First-principles data

Compound & Case & Method & Remark & Quadrupole coupling eQVzz/h of ¹⁴N [MHz] \\
\hline
wurtzite AlN & (Ge_Al–Y_Al) defect complex, charge 0, spin 1/2, about C1 symmetry, nucleus: N with 2 Al at 1.83 to 1.84 Å, 1 Ge at 1.91 Å and 1 Y at 2.19 Å, 1.91 Å from the atom with the most spin & PBEsol on HSE06 geometries & this charge is never the stable one; the sign means little, as η is near 1 & -1.97 \\
h-BN & (Mg_B–O_N) defect complex, at the measured lattice, charge -1, spin 1/2, about Cs symmetry, nucleus: N with 3 B at 1.44 to 1.51 Å and 1 Mg at 2.29 Å, 1.51 Å from the atom with the most spin & DD-PBE0 on HSE06 geometries & the sign means little, as η is near 1 & -0.56 \\